DFT results

A (100)-oriented film of Rb2NiH4 (about 9 Å thick (on the ordered crystal's own axes), with Cl for the outermost H) was studied in DFT-HSE06, where its electron affinity equals 3.3 eV.

Within DFT-PBEsol, LaZnAs2 [P4/nmm, No. 129] is found to have a shear modulus (Hill average) of 30.97 GPa, a Young's modulus (Hill average) of 81.33 GPa, an elastic constant C11 of 110.7 GPa, an elastic constant C12 of 45.28 GPa, an elastic constant C13 of 58.64 GPa and an elastic constant C33 of 107.4 GPa.

CdHg3Mg2O6 [P1, No. 1] was studied in DFT-r2SCAN, where its volume equals 15 Å³ per atom.

Within DFT (LDA), Mg2AgGa8 [P4/mmm, No. 123] is found to have a density of states within about 0.4 eV of the Fermi level of 0.369 states/eV per atom.

Cd substituting for Mg in Mg2AuAg [P4/mmm] (1 in 16) was studied in DFT-PBEsol, where its substitution energy equals 0.5 eV.

TaV3Ga2C2 (11-20) [P3m1, No. 156] (4.4 Å film) was studied in DFT-r2SCAN, where its mean distance to the nearest neighbour equals 2.125 Å, its distance between the film's outermost nuclei equals 2.979 Å and its shortest distance between two atoms equals 1.923 Å.

Within DFT-HSE06, a (100)-oriented film of Mg2LaZn2 (about 9 Å thick (on the ordered crystal's own axes), with Sc for the outermost La) is found to have a theoretical band gap of 0.0 eV.

Cd substituting for Mn in MnAl6 [Cmcm] (1 in 6) was studied in DFT-r2SCAN, where its lattice constant a equals 7.479 Å, its lattice constant b equals 6.514 Å, its lattice constant c equals 8.817 Å, its mean distance from the doped site to its 10 nearest neighbours equals 2.731 Å and its change in volume per atom equals 2.660 %.

A neutral La-site vacancy (VLa) (14-fold site) in La4Sn2O [P2_1/m, No. 11] (28-atom cell) was studied in DFT-r2SCAN, where its mean outward shift of the defect site's first shell of neighbours equals 0.116 Å and its largest shift of a host atom equals 0.274 Å.

Ge5Si3C2 [Imm2] was studied in r2SCAN+SOC, where its density of states within about 0.2 eV of the Fermi level equals 0.077 states/eV per atom.

Within DFT-r2SCAN, Zn3SeTe2 (010) [Cc, No. 9] (18.8 Å film) is found to have an electron affinity of 3.6 eV.

Within DFT-r2SCAN, Mg4FeRh5 [P4/mmm, No. 123] is found to have a volume of 14 Å³ per atom.

Within HSE12, a Cd substitutional on Au (CdAu) in Ca4AuAg2In [R-3m, No. 166] (1 in 4) is found to have a density of states within about 0.4 eV of the Fermi level of 0.416 states/eV per atom.

Within DFT (LDA), Ti2VIr3 (110) [P4/mmm, No. 123] (8.0 Å film) is found to have a work function of 4.6 eV.

Within DFT-HSE06, a Na substitutional on Rb (NaRb) in RbKPdBr4 [Pmmm, No. 47] (1 in 8) is found to have a theoretical widest gap near the Fermi level of 2.693 eV and a theoretical gap between filled and empty levels of 2.693 eV.

Within DFT-r2SCAN, Nb3Si2 [P4/mbm, No. 127] is found to have a density of states within about 0.4 eV of the Fermi level of 0.539 states/eV per atom, a shear modulus (Hill average) of 117.5 GPa, a Young's modulus (Hill average) of 295.7 GPa, an elastic constant C11 of 349.1 GPa, an elastic constant C12 of 158.9 GPa and an elastic constant C13 of 128.8 GPa.

Within DFT-PBEsol, the (11-20) surface of Pb2CGe [R3m] (6.1 Å film) is found to have a density of states within about 0.2 eV of the Fermi level of 0.328 states/eV per atom.

Rh2CuSi [Fm-3m] was studied in DFT-r2SCAN, where its lattice constant a equals 5.839 Å.

Within DFT-PBEsol, a neutral N-site vacancy (VN) (site 4 of 5) in Nb5WCN5 [Cm, No. 8] (36-atom cell, from the pure elements) is found to have a defect formation energy of 2.9 eV.

Within DFT-PBEsol, HfAuAg [P4/nmm, No. 129] is found to have an energy of formation of -0.3 eV per atom.

A Mn substitutional on Si (MnSi) in Bi2Si3O9 [P6_3/m, No. 176] (1 in 6) was studied in DFT-PBEsol, where its net spin moment of the cell equals 3 μB and its largest spin moment on one atom equals 2.241 μB.

ordered In0.25Ga0.75P0.5Sb0.5 [P-4m2, No. 115] was studied in DFT-r2SCAN, where its lattice constant a equals 4.178 Å and its lattice constant c equals 11.80 Å.

Within v2-sregTM, Rh3Al [P4/mbm] is found to have a density of states within about 0.4 eV of the Fermi level of 0.837 states/eV per atom.

A (100)-oriented film of LaIr2Al2 (about 8 Å thick (on the ordered crystal's own axes)) was studied in DFT-HSE06, where its theoretical band gap equals 0.0 eV.